{"formula": "hexagonal close-packed Pb", "xc": "PBE+rVV10L", "softest optical mode frequency at q = 0 (negative if unstable) [cm-1]": 27.30}
{"formula": "CdZnGe₂O₆", "sg": "R3, No. 146", "xc": "DFT-PBE", "remark": "doubtful", "directional harmonic mean hole mass ⟨1/mh*⟩⁻¹ [m0]": 2.872}
{"formula": "NaBiNb₂O₆", "sg": "Fm3̄m, No. 225", "xc": "SevenNet-l3i5 (machine-learned potential)", "remark": "without LO-TO splitting", "highest Γ-point phonon frequency [cm-1]": 792}
{"formula": "GaScNAs", "sg": "P3m1, No. 156", "xc": "DFT-PBE", "volume per atom [A^3/atom]": 18.5}